Relaxed structures from a DFT study of Au on Ge's site at the 30° Shockley partial in Ge (Fd-3m)

They can include metastable forms and reference structures, such as a clean host or a free molecule. Learned potentials proposed many of the starting structures, and made any amorphous part.

The defect in the dipole's cell (AuGe575, charge -1), relaxed in r2SCAN:
576
Lattice="21.4749 -19.7064 0.976 20.3655 19.7064 -0.8394 0 0 16.0607" pbc="T T T"
Ge 12.515 9.433 -0.355
Ge 28.771 10.255 -0.274
Ge 17.226 6.144 -0.17
Ge 26.494 6.962 -0.186
Ge 19.527 9.416 -0.153
Ge 26.472 9.411 -0.195
Ge 14.858 10.238 -0.224
Ge 14.882 12.707 -0.215
Ge 21.943 2.858 -0.058
Ge 17.28 3.686 -0.1
Ge 24.246 3.684 -0.082
Ge 24.189 6.138 -0.137
Ge 19.548 6.958 -0.138
Ge 21.847 10.234 -0.145
Ge 21.855 12.693 -0.114
Ge 17.224 13.518 -0.127
Ge 24.17 13.514 -0.139
Ge 24.209 15.971 -0.071
Ge 17.295 15.983 -0.041
Ge 19.631 16.805 -0.022
Ge 15.199 0.406 0.069
Ge 22.044 0.402 0.057
Ge 26.885 -2.867 0.244
Ge 12.935 -0.428 0.152
Ge 31.693 -3.474 0.287
Ge 12.971 -2.9 0.288
Ge 10.749 -6.302 0.466
Ge 31.657 -5.992 0.466
Ge 10.742 -3.895 0.463
Ge 8.411 -7.021 0.59
Ge 6.144 -2.894 0.707
Au 34.048 -2.809 0.841
Ge 6.203 -0.408 0.883
Ge 3.947 0.43 0.984
Ge 41.286 -0.427 1.125
Ge 38.997 0.41 1.189
Ge 4.233 2.889 1.208
Ge 6.604 3.694 1.282
Ge 6.653 6.164 1.364
Ge 34.555 3.764 1.531
Ge 34.206 -0.449 1.576
Ge 34.583 6.203 1.558
Ge 9.003 6.96 1.569
Ge 11.356 10.325 1.608
Ge 11.434 2.813 1.749
Ge 13.712 6.142 1.736
Ge 29.957 7.013 1.683
Ge 29.943 9.451 1.702
Ge 9.6 -0.652 1.797
Ge 32.241 3.025 1.75
Ge 13.754 3.675 1.825
Ge 27.667 6.154 1.81
Ge 16.042 6.96 1.82
Ge 16.031 9.424 1.795
Ge 25.315 10.227 1.822
Ge 25.315 12.678 1.848
Ge 18.459 2.861 1.932
Ge 25.42 2.863 1.925
Ge 20.772 3.679 1.938
Ge 27.712 3.699 1.864
Ge 20.714 6.135 1.879
Ge 23.027 6.954 1.871
Ge 23.004 9.409 1.859
Ge 18.361 10.238 1.851
Ge 18.379 12.7 1.882
Ge 20.706 13.519 1.905
Ge 30.102 -0.389 2.028
Ge 25.554 0.407 2.011
Ge 20.76 15.978 1.984
Ge 23.08 16.807 1.962
Ge 16.287 -0.42 2.13
Ge 23.254 -0.419 2.052
Ge 11.749 0.386 2.133
Ge 18.587 0.406 2.086
Ge 18.759 -16.822 2.208
Ge 21.082 -15.988 2.183
Ge 21.068 -3.692 2.202
Ge 16.422 -2.877 2.222
Ge 23.38 -2.874 2.202
Ge 21.137 -13.529 2.255
Ge 16.523 -12.69 2.32
Ge 23.464 -12.708 2.265
Ge 16.526 -10.239 2.34
Ge 23.484 -10.245 2.293
Ge 18.837 -9.421 2.295
Ge 25.813 -9.427 2.334
Ge 18.815 -6.967 2.278
Ge 25.808 -6.962 2.307
Ge 14.174 -6.166 2.35
Ge 21.127 -6.149 2.262
Ge 14.129 -3.711 2.292
Ge 28.104 -3.664 2.291
Ge 30.443 -2.828 2.294
Ge 28.138 -6.132 2.374
Ge 9.583 -3.009 2.437
Ge 32.22 0.689 2.436
Ge 30.504 -10.253 2.49
Ge 11.896 -9.462 2.466
Ge 11.883 -7.022 2.485
Ge 32.851 -6.875 2.507
Ge 7.257 -6.216 2.617
Ge 35.199 -6.049 2.717
Ge 7.279 -3.777 2.66
Ge 35.38 -3.542 2.799
Ge 7.579 0.378 2.806
Ge 37.719 -2.872 3
Ge 2.831 -0.425 2.985
Ge 0.546 0.416 3.05
Ge 37.899 -0.41 3.212
Ge 35.643 0.451 3.346
Ge 7.802 2.829 3.271
Ge 35.703 2.919 3.498
Ge 10.179 6.093 3.613
Ge 33.428 7.012 3.585
Ge 12.515 9.451 3.649
Ge 10.173 3.593 3.681
Ge 31.09 3.907 3.722
Ge 31.086 6.308 3.712
Ge 12.512 6.959 3.708
Ge 28.789 10.238 3.741
Ge 17.219 6.139 3.844
Ge 26.506 6.967 3.826
Ge 26.479 9.418 3.819
Ge 14.85 10.275 3.773
Ge 14.866 12.763 3.777
Ge 14.949 2.855 3.877
Ge 28.868 2.89 3.873
Ge 17.272 3.678 3.917
Ge 24.255 3.681 3.929
Ge 24.201 6.137 3.876
Ge 19.542 6.955 3.877
Ge 19.527 9.414 3.86
Ge 21.847 10.235 3.869
Ge 21.863 12.694 3.899
Ge 17.222 13.525 3.894
Ge 24.182 13.515 3.874
Ge 24.23 15.975 3.94
Ge 28.899 0.417 3.997
Ge 21.952 2.859 3.955
Ge 17.328 15.982 4.024
Ge 19.648 16.811 4.028
Ge 19.796 -0.417 4.081
Ge 26.636 -0.414 4.075
Ge 15.073 0.402 4.117
Ge 22.094 0.405 4.058
Ge 22.218 -16.817 4.182
Ge 17.642 -15.971 4.246
Ge 24.558 -15.985 4.2
Ge 17.595 -3.697 4.229
Ge 24.565 -3.695 4.231
Ge 19.897 -2.873 4.197
Ge 12.766 -0.455 4.231
Ge 17.676 -13.517 4.307
Ge 24.622 -13.523 4.276
Ge 19.99 -12.698 4.273
Ge 26.962 -12.708 4.337
Ge 19.997 -10.241 4.299
Ge 22.317 -9.424 4.297
Ge 15.347 -6.973 4.345
Ge 22.298 -6.966 4.278
Ge 17.652 -6.151 4.287
Ge 24.62 -6.153 4.299
Ge 12.972 -2.903 4.309
Ge 26.881 -2.862 4.259
Ge 13.069 -10.264 4.443
Ge 26.993 -10.237 4.355
Ge 15.368 -9.422 4.357
Ge 29.348 -6.93 4.411
Ge 31.717 -3.57 4.4
Ge 29.332 -9.416 4.47
Ge 10.701 -6.174 4.49
Ge 31.689 -6.064 4.498
Ge 10.685 -3.71 4.495
Ge 8.408 -7.021 4.606
Ge 6.188 -2.923 4.713
Ge 34.122 -2.831 4.822
Ge 6.4 -0.456 4.829
Ge 4.098 0.409 4.949
Ge 32.293 0.665 4.976
Ge 41.239 -0.422 5.192
Ge 4.254 2.879 5.211
Ge 34.436 -0.403 5.305
Ge 38.957 0.426 5.272
Ge 6.616 3.682 5.277
Ge 6.659 6.154 5.368
Ge 34.581 3.795 5.518
Ge 32.284 3.014 5.632
Ge 34.59 6.225 5.573
Ge 9.004 6.948 5.58
Ge 11.35 10.287 5.634
Ge 11.402 2.796 5.778
Ge 13.736 3.659 5.843
Ge 13.699 6.134 5.751
Ge 27.659 6.159 5.834
Ge 16.032 6.96 5.827
Ge 29.948 7.027 5.758
Ge 16.023 9.431 5.794
Ge 29.94 9.461 5.751
Ge 25.315 10.225 5.837
Ge 30.25 -0.358 5.934
Ge 18.465 2.857 5.94
Ge 25.411 2.867 5.95
Ge 20.774 3.679 5.948
Ge 27.703 3.705 5.873
Ge 20.717 6.135 5.889
Ge 23.03 6.953 5.88
Ge 23.004 9.407 5.871
Ge 18.36 10.231 5.863
Ge 18.383 12.692 5.894
Ge 25.312 12.674 5.869
Ge 20.712 13.515 5.917
Ge 20.788 15.974 6.007
Ge 23.105 16.808 5.979
Ge 16.324 -0.422 6.093
Ge 23.223 -0.42 6.103
Ge 18.614 0.404 6.064
Ge 25.511 0.411 6.078
Ge 18.759 -16.809 6.24
Ge 21.083 -15.981 6.209
Ge 21.065 -3.692 6.219
Ge 16.424 -2.878 6.227
Ge 23.377 -2.874 6.217
Ge 21.137 -13.522 6.274
Ge 16.533 -12.681 6.33
Ge 23.463 -12.699 6.284
Ge 23.486 -10.238 6.309
Ge 18.839 -9.417 6.313
Ge 18.813 -6.964 6.298
Ge 25.814 -6.955 6.322
Ge 21.126 -6.148 6.28
Ge 14.134 -3.715 6.313
Ge 28.117 -3.655 6.3
Ge 30.459 -2.798 6.345
Ge 11.572 0.359 6.255
Ge 16.529 -10.233 6.355
Ge 25.817 -9.421 6.351
Ge 11.888 -7.028 6.449
Ge 14.179 -6.169 6.358
Ge 28.147 -6.127 6.39
Ge 30.498 -10.27 6.508
Ge 11.897 -9.464 6.455
Ge 32.841 -6.931 6.557
Ge 7.251 -6.222 6.639
Ge 9.552 -2.999 6.587
Ge 7.258 -3.785 6.709
Ge 35.189 -6.143 6.777
Ge 35.229 -3.673 6.883
Ge 2.904 -0.423 6.947
Ge 7.39 0.414 6.931
Ge 37.595 -2.883 6.986
Ge 0.618 0.418 7.027
Ge 9.528 -0.646 7.261
Ge 37.744 -0.413 7.257
Ge 7.763 2.848 7.305
Ge 35.439 0.447 7.4
Ge 35.654 2.914 7.505
Ge 10.166 6.089 7.634
Ge 33.43 7.015 7.605
Ge 10.152 3.594 7.703
Ge 31.151 3.712 7.717
Ge 31.135 6.171 7.717
Ge 12.505 6.944 7.729
Ge 12.514 9.428 7.672
Ge 17.227 6.138 7.846
Ge 26.492 6.964 7.844
Ge 26.472 9.413 7.836
Ge 14.856 10.237 7.795
Ge 28.771 10.258 7.762
Ge 14.881 12.708 7.81
Ge 14.963 2.854 7.887
Ge 28.865 2.895 7.879
Ge 17.28 3.681 7.922
Ge 24.242 3.686 7.947
Ge 24.187 6.14 7.894
Ge 19.548 6.955 7.888
Ge 19.529 9.413 7.874
Ge 21.849 10.231 7.883
Ge 21.859 12.69 7.916
Ge 17.223 13.515 7.901
Ge 24.174 13.513 7.891
Ge 29.065 0.446 7.956
Ge 21.94 2.859 7.971
Ge 17.28 15.976 7.999
Ge 24.219 15.97 7.967
Ge 19.623 16.805 8.019
Ge 19.742 -0.418 8.11
Ge 26.759 -0.41 8.057
Ge 15.199 0.405 8.097
Ge 22.039 0.403 8.085
Ge 22.236 -16.816 8.193
Ge 24.574 -15.988 8.207
Ge 17.581 -3.694 8.245
Ge 24.57 -3.688 8.241
Ge 19.882 -2.873 8.211
Ge 12.935 -0.429 8.181
Ge 17.613 -15.983 8.268
Ge 17.661 -13.525 8.326
Ge 24.628 -13.527 8.285
Ge 19.98 -12.705 8.291
Ge 26.968 -12.72 8.347
Ge 19.995 -10.246 8.315
Ge 22.316 -9.425 8.313
Ge 22.301 -6.966 8.293
Ge 17.639 -6.15 8.304
Ge 24.624 -6.148 8.313
Ge 12.971 -2.901 8.318
Ge 26.896 -2.864 8.271
Ge 26.991 -10.247 8.37
Ge 15.361 -9.43 8.375
Ge 15.335 -6.979 8.364
Ge 29.332 -6.941 8.434
Ge 13.05 -10.245 8.463
Ge 29.328 -9.427 8.488
Ge 10.75 -6.304 8.498
Ge 31.669 -6.084 8.53
Ge 10.744 -3.896 8.494
Ge 31.668 -3.586 8.46
Ge 8.411 -7.019 8.623
Ge 6.152 -2.894 8.741
Ge 34.041 -2.837 8.904
Ge 6.204 -0.409 8.916
Ge 3.947 0.428 9.019
Ge 41.29 -0.428 9.156
Ge 39.002 0.411 9.228
Ge 4.231 2.886 9.241
Ge 6.601 3.688 9.314
Ge 34.267 -0.397 9.419
Ge 6.647 6.155 9.396
Ge 34.563 3.758 9.559
Ge 34.583 6.198 9.591
Ge 8.996 6.942 9.601
Ge 29.955 7.013 9.72
Ge 29.942 9.451 9.738
Ge 11.347 10.271 9.652
Ge 9.601 -0.653 9.828
Ge 11.433 2.811 9.779
Ge 32.256 2.993 9.769
Ge 13.712 6.135 9.764
Ge 27.663 6.157 9.84
Ge 16.047 6.941 9.837
Ge 16.039 9.397 9.805
Ge 13.753 3.67 9.854
Ge 27.705 3.705 9.892
Ge 20.713 6.135 9.909
Ge 23.026 6.954 9.902
Ge 23.003 9.408 9.889
Ge 18.362 10.231 9.876
Ge 25.315 10.227 9.853
Ge 18.382 12.693 9.91
Ge 25.317 12.677 9.88
Ge 20.707 13.515 9.931
Ge 30.088 -0.393 10.049
Ge 25.541 0.411 10.04
Ge 18.457 2.862 9.96
Ge 25.413 2.867 9.954
Ge 20.77 3.679 9.968
Ge 20.756 15.975 10.016
Ge 23.079 16.806 9.994
Ge 23.244 -0.418 10.081
Ge 18.585 0.408 10.115
Ge 18.76 -16.822 10.245
Ge 21.083 -15.99 10.216
Ge 21.058 -3.693 10.225
Ge 23.366 -2.874 10.219
Ge 16.285 -0.419 10.16
Ge 11.75 0.384 10.162
Ge 21.136 -13.531 10.286
Ge 23.462 -12.711 10.296
Ge 23.48 -10.249 10.323
Ge 18.835 -9.423 10.326
Ge 18.812 -6.969 10.308
Ge 25.799 -6.969 10.339
Ge 21.124 -6.149 10.291
Ge 14.129 -3.711 10.323
Ge 28.08 -3.679 10.325
Ge 16.421 -2.876 10.252
Ge 16.524 -12.694 10.353
Ge 16.524 -10.243 10.372
Ge 25.809 -9.433 10.366
Ge 14.174 -6.166 10.381
Ge 28.127 -6.145 10.415
Ge 30.405 -2.825 10.398
Ge 32.24 0.634 10.41
Ge 30.492 -10.277 10.527
Ge 11.897 -9.463 10.502
Ge 11.884 -7.023 10.52
Ge 9.588 -3.01 10.469
Ge 32.84 -6.949 10.578
Ge 7.257 -6.214 10.649
Ge 7.284 -3.776 10.694
Ge 35.195 -6.174 10.786
Ge 7.579 0.375 10.838
Ge 35.226 -3.707 10.908
Ge 37.602 -2.912 10.996
Ge 2.825 -0.428 11.018
Ge 0.537 0.409 11.087
Ge 37.886 -0.454 11.229
Ge 7.8 2.823 11.303
Ge 35.623 0.366 11.366
Ge 35.688 2.858 11.515
Ge 10.175 6.08 11.646
Ge 33.43 6.997 11.621
Ge 10.171 3.584 11.713
Ge 31.097 3.874 11.743
Ge 31.091 6.283 11.738
Ge 12.509 6.937 11.743
Ge 12.513 9.419 11.692
Ge 14.865 10.197 11.794
Ge 28.788 10.24 11.773
Ge 14.897 12.649 11.798
Ge 14.948 2.855 11.908
Ge 28.861 2.892 11.895
Ge 17.272 3.678 11.947
Ge 17.218 6.138 11.875
Ge 24.198 6.138 11.907
Ge 19.541 6.954 11.907
Ge 26.504 6.968 11.857
Ge 19.526 9.414 11.89
Ge 26.478 9.419 11.85
Ge 21.846 10.234 11.898
Ge 21.862 12.693 11.929
Ge 17.218 13.505 11.918
Ge 24.181 13.514 11.903
Ge 28.891 0.424 12.02
Ge 21.949 2.86 11.986
Ge 24.252 3.682 11.961
Ge 17.26 15.967 12.032
Ge 24.231 15.974 11.969
Ge 19.603 16.799 12.039
Ge 19.793 -0.415 12.113
Ge 26.627 -0.414 12.096
Ge 15.074 0.403 12.148
Ge 22.091 0.405 12.09
Ge 22.212 -16.824 12.217
Ge 24.553 -15.991 12.233
Ge 24.532 -3.7 12.247
Ge 19.895 -2.872 12.226
Ge 17.625 -15.999 12.281
Ge 17.666 -13.539 12.34
Ge 24.616 -13.53 12.307
Ge 19.98 -12.711 12.304
Ge 19.99 -10.251 12.33
Ge 22.309 -9.432 12.327
Ge 22.288 -6.974 12.308
Ge 17.651 -6.152 12.318
Ge 24.608 -6.158 12.329
Ge 17.594 -3.697 12.259
Ge 12.974 -2.902 12.341
Ge 26.834 -2.866 12.274
Ge 12.767 -0.454 12.262
Ge 26.956 -12.717 12.368
Ge 26.984 -10.247 12.388
Ge 15.366 -9.427 12.389
Ge 15.346 -6.976 12.376
Ge 29.331 -6.949 12.449
Ge 13.069 -10.275 12.477
Ge 29.322 -9.433 12.505
Ge 10.701 -6.173 12.522
Ge 31.67 -6.097 12.547
Ge 10.687 -3.71 12.527
Ge 31.668 -3.602 12.479
Ge 8.408 -7.02 12.638
Ge 6.188 -2.923 12.743
Ge 34.069 -2.913 12.948
Ge 6.398 -0.457 12.86
Ge 4.095 0.406 12.979
Ge 32.305 0.604 12.979
Ge 41.213 -0.435 13.222
Ge 4.252 2.875 13.242
Ge 38.916 0.387 13.314
Ge 6.613 3.677 13.308
Ge 34.432 -0.478 13.353
Ge 6.654 6.147 13.4
Ge 34.582 3.739 13.551
Ge 34.591 6.186 13.606
Ge 8.999 6.937 13.611
Ge 32.282 2.964 13.652
Ge 11.338 10.268 13.667
Ge 11.403 2.795 13.811
Ge 13.7 6.128 13.788
Ge 29.952 7.017 13.78
Ge 16.028 9.415 13.838
Ge 29.942 9.454 13.776
Ge 30.23 -0.377 13.94
Ge 13.737 3.655 13.877
Ge 27.703 3.703 13.904
Ge 20.716 6.136 13.921
Ge 27.66 6.157 13.862
Ge 16.035 6.95 13.866
Ge 23.028 6.954 13.913
Ge 23.002 9.408 13.902
Ge 18.36 10.23 13.894
Ge 25.313 10.224 13.869
Ge 18.382 12.691 13.926
Ge 25.309 12.674 13.9
Ge 20.709 13.514 13.944
Ge 18.463 2.862 13.974
Ge 25.412 2.865 13.978
Ge 20.774 3.68 13.981
Ge 20.77 15.973 14.018
Ge 23.093 16.807 13.997
Ge 16.324 -0.421 14.126
Ge 23.225 -0.42 14.132
Ge 18.614 0.408 14.098
Ge 25.516 0.41 14.109
Ge 21.064 -15.996 14.241
Ge 21.062 -3.693 14.249
Ge 23.372 -2.875 14.248
Ge 18.738 -16.841 14.276
Ge 21.126 -13.536 14.306
Ge 23.453 -12.71 14.315
Ge 23.477 -10.248 14.339
Ge 18.835 -9.425 14.343
Ge 18.81 -6.969 14.329
Ge 21.122 -6.151 14.311
Ge 14.137 -3.715 14.345
Ge 28.039 -3.669 14.302
Ge 16.427 -2.878 14.259
Ge 11.573 0.358 14.287
Ge 16.526 -12.696 14.361
Ge 16.524 -10.244 14.386
Ge 25.806 -9.431 14.383
Ge 25.799 -6.967 14.351
Ge 14.18 -6.169 14.389
Ge 28.125 -6.136 14.421
Ge 30.341 -2.815 14.36
Ge 30.49 -10.285 14.542
Ge 11.897 -9.466 14.484
Ge 11.888 -7.029 14.48
Ge 32.832 -6.958 14.603
Ge 9.551 -2.998 14.617
Ge 7.249 -6.221 14.669
Ge 7.256 -3.785 14.739
Ge 35.211 -6.262 14.757
Ge 35.181 -3.851 14.97
Ge 37.532 -2.938 15.021
Ge 2.896 -0.424 14.974
Ge 7.391 0.414 14.961
Ge 0.607 0.412 15.053
Ge 9.528 -0.646 15.291
Ge 37.703 -0.462 15.307
Ge 7.764 2.849 15.336
Ge 35.381 0.343 15.509
Ge 35.628 2.846 15.557
Ge 33.432 7.006 15.628
Ge 10.153 3.595 15.735
Ge 31.153 3.701 15.739
Ge 10.168 6.09 15.666
Ge 31.137 6.162 15.739
Ge 12.506 6.948 15.763
Ge 14.964 2.855 15.92
Ge 28.866 2.889 15.907
Ge 29.081 0.444 15.988
Ge 19.746 -0.419 16.141
Ge 26.771 -0.413 16.084
Ge 22.231 -16.822 16.221
Ge 24.57 -15.99 16.236
Ge 19.888 -2.874 16.246
Ge 17.584 -16.009 16.3
Ge 24.625 -13.529 16.315
Ge 19.97 -12.716 16.322
Ge 19.99 -10.254 16.346
Ge 22.311 -9.43 16.344
Ge 22.298 -6.969 16.323
Ge 17.64 -6.151 16.335
Ge 24.621 -6.15 16.345
Ge 17.586 -3.695 16.277
Ge 24.564 -3.689 16.275
Ge 17.648 -13.543 16.357
Ge 26.966 -12.72 16.377
Ge 26.99 -10.247 16.4
Ge 15.361 -9.432 16.404
Ge 15.335 -6.98 16.394
Ge 13.051 -10.252 16.488
Ge 29.325 -9.417 16.514
Ge 29.345 -6.929 16.453
